Calculated properties

Formula; Symmetry; System; measured; Functional; Result
In2YRbF6; R3; at a pressure of 1.5 GPa; -; PET-OMat-S (machine-learned potential); lowest optical phonon frequency at Γ (imaginary shown as negative) 15.78 cm-1
α-dilithium oxide; -; -; -; HSE06; lowest optical phonon frequency at Γ (imaginary shown as negative) 452.0 cm-1
Sn2Cd3Se2Te3; R3m; lattice parameters set to Pb3Sn2Se2Te3 values; -; PBEsol; lowest optical phonon frequency at Γ (imaginary shown as negative) -35.80 cm-1
Sn2SrBaN4; I-4; uniaxial strain ∥ [110]: +1%, transverse dimensions constant; -; PBEsol; lowest optical phonon frequency at Γ (imaginary shown as negative) 103.0 cm-1
CaBa3Te4; Cmmm; (001) biaxial strain, ε = -2%; -; PBEsol; lowest optical phonon frequency at Γ (imaginary shown as negative) 37.35 cm-1
BaPdO3; R-3; -; -; PET-OMat-S (machine-learned potential); lowest optical phonon frequency at Γ (imaginary shown as negative) 98.88 cm-1
2H-TaSe2; P63/mmc; +1.12% shear strain between [1-100] and [0001]; -; r²SCAN+D3(BJ); lowest optical phonon frequency at Γ (imaginary shown as negative) 17.55 cm-1
BiGaSe; P2_1/m; lattice parameters set to AlBiSe values; -; HSE06+D3(BJ); lowest optical phonon frequency at Γ (imaginary shown as negative) 43.45 cm-1
Nb2Ba2O7; C2/m; -; -; SevenNet-l3i5 (machine-learned potential); lowest optical phonon frequency at Γ (imaginary shown as negative) 52.85 cm-1
HgSnS2; P3m1; +1.5% axial strain in the [11-20] direction; -; r2SCAN; lowest optical phonon frequency at Γ (imaginary shown as negative) 13.84 cm-1
HgGa3Ti4; I4/mmm; -; -; r2SCAN; lowest optical phonon frequency at Γ (imaginary shown as negative) 87.50 cm-1
Sb3Se2; R-3m; -; -; PET-OMat-S (machine-learned potential); lowest optical phonon frequency at Γ (imaginary shown as negative) 49.81 cm-1
Ga2In2PAs3; P3m1; +1.2% axial strain in the [0001] direction; -; PET-OMAD-S (machine-learned potential); lowest optical phonon frequency at Γ (imaginary shown as negative) 36.36 cm-1
PbZnAg2S4; I-4; -; -; PET-OMat-S (machine-learned potential); "lowest optical phonon frequency at Γ (imaginary shown as negative) 33.94 cm-1; average κ_L at room temperature 1.532 W/m-K; in-plane (⊥ c) lattice thermal conductivity at room temperature 1.551 W/m-K; lattice thermal conductivity in the c direction at room temperature 1.495 W/m-K; average κ_L at room temperature (isotopically pure) 1.536 W/m-K"
Al6PdGe2; P-62m; -; -; PBEsol; lowest optical phonon frequency at Γ (imaginary shown as negative) 46.58 cm-1
cubic antiperovskite Ca3GeO; Pm-3m; +0.75% axial strain in the [001] direction; -; BEEF-vdW; lowest optical phonon frequency at Γ (imaginary shown as negative) 82.20 cm-1
Sn3GeS2Se6; P3m1; +1.2% axial strain in the [1-100] direction; -; rVV10; lowest optical phonon frequency at Γ (imaginary shown as negative) 16.01 cm-1
ZnCdAu2; P4/mmm; -; -; MACE-MPA-0 (machine-learned potential); lowest optical phonon frequency at Γ (imaginary shown as negative) 51.64 cm-1
MgHg3Te4; R3m; -; -; r2SCAN; "lowest optical phonon frequency at Γ (imaginary shown as negative) 17.70 cm-1; in-plane (⊥ c) lattice thermal conductivity at room temperature 1.301 W/m-K"
aluminium nitride (AlN); -; +0.5% axial strain in the [0001] direction; unstrained AlN (P63mc): thermal conductivity 285 W/(m K) (300 K), thermal conductivity 180 W/(m K) (substrate ceramic), thermal conductivity 170 W/(m K) (packaging material); r2SCAN; "lowest optical phonon frequency at Γ (imaginary shown as negative) 248.2 cm-1; average κ_L at room temperature 322.8 W/m-K; in-plane (⊥ c) lattice thermal conductivity at room temperature 335.4 W/m-K; lattice thermal conductivity in the c direction at room temperature 297.6 W/m-K; average κ_L at room temperature (isotopically pure) 323.2 W/m-K"
Zn2BeMgTe4; R3m; (10-10) biaxial strain, ε = -1.6%; -; MACE-MPA-0 (machine-learned potential); lowest optical phonon frequency at Γ (imaginary shown as negative) 32.13 cm-1
GaLiSeS; I2_12_12_1; (001) biaxial strain, ε = -0.75%; -; PBEsol; "lowest optical phonon frequency at Γ (imaginary shown as negative) 82.25 cm-1; ε_∞ (isotropic average) 5.571; orientationally averaged refractive index in the long-wavelength limit 2.360"
SnGa4Sb2S; I-42m; -; -; r2SCAN; "lowest optical phonon frequency at Γ (imaginary shown as negative) 59.55 cm-1; average κ_L at room temperature 7.990 W/m-K; in-plane (⊥ c) lattice thermal conductivity at room temperature 8.436 W/m-K; lattice thermal conductivity in the c direction at room temperature 7.097 W/m-K; average κ_L at room temperature (isotopically pure) 8.104 W/m-K"
Lu3HfPd4; Cm; +1.6% uniaxial strain along [001]; -; PET-OMat-S (machine-learned potential); lowest optical phonon frequency at Γ (imaginary shown as negative) 46.91 cm-1
AcCsSe2; P6_3/mmc; lattice parameters set to CsAcS2 values; -; PBEsol; "lowest optical phonon frequency at Γ (imaginary shown as negative) 34.09 cm-1; ε_∞ (isotropic average) 5.466; orientationally averaged refractive index in the long-wavelength limit 2.338; birefringence n_∥ − n_⊥ relative to the optic axis -0.146"
SrMo2Si2C; P4/mmm; +1.2% shear strain between [100] and [001]; -; PBEsol; lowest optical phonon frequency at Γ (imaginary shown as negative) 138.5 cm-1
GaW2P; P4mm; -; -; r2SCAN; lowest optical phonon frequency at Γ (imaginary shown as negative) 129.2 cm-1
SnNiFe2; F-43m; -; -; PET-OMat-S (machine-learned potential); lowest optical phonon frequency at Γ (imaginary shown as negative) 173.8 cm-1
In6P3As2Sb; P3m1; -; -; PET-MAD-S 1.6 (machine-learned potential); "lowest optical phonon frequency at Γ (imaginary shown as negative) 27.79 cm-1; average κ_L at room temperature 12.51 W/m-K; in-plane (⊥ c) lattice thermal conductivity at room temperature 13.51 W/m-K; lattice thermal conductivity in the c direction at room temperature 10.51 W/m-K; average κ_L at room temperature (isotopically pure) 12.54 W/m-K"
Be2HgMgTe4; P3m1; lattice parameters set to CdHgBe2Te4 values; -; PBEsol; lowest optical phonon frequency at Γ (imaginary shown as negative) 19.57 cm-1
BTaO4; F-43m; -; -; PET-OMat-S (machine-learned potential); lowest optical phonon frequency at Γ (imaginary shown as negative) 43.67 cm-1
Na2CsI3; P-3m1; -; -; HSE06; lowest optical phonon frequency at Γ (imaginary shown as negative) 34.50 cm-1